First-principles data

| Compound | Space group | Theory | Formation energy [eV/atom] |
|---|---|---|---|
| Hg$_{4}$S$_{2}$SeTe | I$\bar{4}$2m, #121 | PBEsol | -0.16 |